First-principles data

Ir3La in R-3m, rhombohedral by revPBE -> V/N 19.0 Å^3/atom
Ti2SnC MAX phase in P63/mmc by r²SCAN -> V/N 14.9 Å^3/atom